Calculated properties

DFT-HSE06 predicts that Sn₂Sr₃BaTe₆ (No. 1) has an energy relative to the composition-weighted average of Ba₂SnTe₃ and Sr₂SnTe₃ in their C2/c forms of 5.131 meV/atom.
DFT-PBEsol predicts that the point defect Ru_W in tungsten trioxide (WO₃) (No. 60) (sublattice concentration 1/8) (remark: doubtful: the moment doesn't fit the electron count, so bands are partly filled on this k-mesh) has a total spin magnetic moment of the cell of 1.333 μ_B and a max. atomic spin moment m_s of 0.518 μ_B.
DFT-r2SCAN predicts that GaNi₂Zr₂Sb (No. 122) has a hole effective mass (harmonic mean over directions) of 0.790 m_0.
HSE03 predicts that the Ni₄Pd(110) surface (No. 87) (4.0 Å thick film) has a work function Φ of 4.25 eV.
HISS gives the (110) surface of Sr2Sn3O8 (C2/m) (16.7 Å film) an E_vac − E_VBM of 7.10 eV.
DFT-r2SCAN gives the PoGa₂Se₄(100) surface (No. 87) (7.5 Å thick film) a surface formation energy of 0.24 J m-2.
r2SCAN+D3(BJ)-ATM gives Y substituting for Sr in SrTaNO2 (I4cm) (1 in 8) a substitution energy E_sub of 0.12 eV.
TASK predicts that AuPd₃Fe₂ (No. 123) has a net magnetic moment μ of 1.24 μB/atom.
mBEEF gives a film, in (001) orientation, of VHfO₄ (film thickness ca. 10 Å, Miller indices {110} in the underlying tetragonal lattice, Se substitution at the outermost O positions) (remark: doubtful: the k-mesh, or the interpolation on it, may be too coarse) a net magnetic moment μ of 0.23 μB/atom.
DFT-PBEsol gives the (11-20) surface of Pb2CdSnTe4 (R3m) (8.9 Å film) a surface formation energy of 0.27 J m-2.
vdW-DF2 gives Zn₃MgC₄N₈ (No. 166) an atomic volume of 11.5 A^3/atom.
r2SCAN+D3(BJ) predicts that the (100) surface of Mg2Ga2Al3 (C2/m) (9.5 Å film) has a work function Φ of 4.08 eV.
DFT-r2SCAN gives the point defect V_Se⁰ (site 4 of 4) in BaGe₃Se₄ (No. 6) (32-atom simulation cell) a calculated width of the largest electronic gap close to E_F of 0.507 eV and a calculated HOMO-LUMO energy gap ΔE_HL of 0.507 eV.
DFT-PBEsol gives Cu₃PdPt₂ (No. 123) an atomic volume of 13.2 A^3/atom.
v2-sregTM gives the point defect Sc_Ca in PtCaSiGe₂ (No. 107) (sublattice concentration 1/5) a DOS within ~0.4 eV of E_F of 0.312 states/eV per atom.
optB88-vdW predicts that the point defect Pd_Mg⁰ (next to 2 Ca, 9 Mg and 1 Pd) in PdMg₁₁Ca (No. 2) (supercell size: 26 atoms, reference: pure elements) (remark: doubtful: it includes the strain energy of another functional's geometry) has a defect formation energy of -1.41 eV.
DFT-PBEsol predicts that the PtRh(110) surface (No. 141) (8.2 Å thick film) has a DOS within ~0.2 eV of E_F of 1.969 states/eV per atom.
DFT-HSE06 predicts that perovskite IrSrO₃ has a DOS within ~0.4 eV of E_F of 0.370 states/eV per atom.
r2SCAN-L gives the (001) surface plane of LuAP (LuAlO₃) (No. 62) (5.1 Å thick film) an electron affinity χ of 2.08 eV.
DFT-r2SCAN predicts that Sr2AcYO4I2 (Amm2) has a conduction-band effective mass of 0.58 m_0.
DFT-PBEsol predicts that the point defect Co_Al in AlCu₂Ti (No. 225) (sublattice concentration 1/8) (remark: doubtful) has a total spin magnetic moment of the cell of 1.238 μ_B.
r2SCAN+rVV10 predicts that the Sn₂AsTe(11-20) surface (No. 160) (8.2 Å thick film) has a calculated E_gap of 0.00 eV.
DFT (LDA) gives the GaPtSi(101) surface (No. 129) (10.1 Å thick film) (remark: doubtful: it includes the strain energy of another functional's geometry) a surface formation energy of 1.14 J m-2.
LAK predicts that the point defect Ba_Y in yttrium scandate (YScO₃) (No. 74) (doped with 25% barium) has a total spin magnetic moment of the cell of 1 μ_B and a max. atomic spin moment m_s of 0.572 μ_B.